Computed values

Compound; Space group; Case; Method; Result
Ga3Al5Sb3As5; Cm, no. 8; -; DFT-r2SCAN; "reciprocal of the direction-averaged inverse hole effective mass 0.178 m0; mixing energy relative to Ga3Al5Sb8 and Ga3Al5As8 in the Cm structure 39.06 meV per atom"
LiO4I; I4_1/a, no. 88; 2D sheet, 2L; PBE+D3(BJ); reciprocal of the direction-averaged inverse hole effective mass 2.235 m0
SiCO4; C222_1, no. 20; -; DFT-PBEsol; "reciprocal of the direction-averaged inverse hole effective mass 1.955 m0; arithmetic mean of the Voigt and Reuss shear moduli 63.95 GPa; E_VRH 137.5 GPa; ω_max(Γ) of the simulation cell 1204 cm⁻¹; mixing energy relative to SiO2 and CO2 in the P41212 structure 12.40 meV per atom; Poisson's ratio νH in the Hill approximation 0.075"
Sn4SeS7; P3m1, no. 156; -; r2SCAN+rVV10; "reciprocal of the direction-averaged inverse hole effective mass 1.504 m0; mixing energy relative to SnS2 and SnSe2 in the P-3m1 structure 3.275 meV per atom"
Cs2RbSn3Br9; P-3m1, no. 164; -; revPBE; reciprocal of the direction-averaged inverse hole effective mass 0.074 m0
YNbO4; P2_1, no. 4; -; DFT-PBEsol; "reciprocal of the direction-averaged inverse hole effective mass 1.746 m0; arithmetic mean of the Voigt and Reuss shear moduli 79.26 GPa; E_VRH 202.1 GPa"
1T-SnSe2; -; -; r2SCAN+rVV10; reciprocal of the direction-averaged inverse hole effective mass 0.859 m0
ScInN2; R-3m, no. 166; -; DFT-r2SCAN; reciprocal of the direction-averaged inverse hole effective mass 0.422 m0